Computed values

Within HSE06 hybrid DFT, substitutional N on the O site (N_O) (2-fold site) in bismutocolumbite (bismuth orthoniobate) (1 in 32) is found to have a computed energy gap between occupied and unoccupied states of 2.183 eV, a cell spin magnetic moment of 1 μB and a largest local spin magnetic moment μ_spin of 0.653 μB.

Substitutional Si on the N site (Si_N) in AlIn3NSb3 (R3m, no. 160) (under +1.2% of biaxial strain in the (0001) plane (on the ordered crystal's own axes), 1 in 4) was studied in RPBE, where its computed energy gap between occupied and unoccupied states equals 0.000 eV.